Formula & Space group & System & Functional & E_vac − EF [eV] \\
\hline
RhCoZnAl & #216 & (110) surface, d_slab = 6.2 Å & r2SCAN & 4.76 \\
Pd₂CuIn & #139 & (100) surface, d_slab = 8.1 Å & optB88-vdW & 4.73 \\
Fe2IrRh6 & C2/m & (001) surface, 6.4 Å film & PBEsol & 5.10 \\
Sc6GeTe5 & C2/m & (010) surface, 6.1 Å film & PBEsol & 3.40 \\
PdAu₃Sn₆ & #156 & (112̄0) surface, d_slab = 4.5 Å & PBEsol & 4.45 \\
VW₃ & #225 & (110) surface, d_slab = 4.4 Å & LDA & 4.60 \\
La₃NTeSe & #11 & (110) surface, d_slab = 11.4 Å & PBEsol & 2.74 \\
kullerudite (nickel diselenide) & - & (100) surface, d_slab = 9.7 Å & r2SCAN+rVV10 & 5.18 \\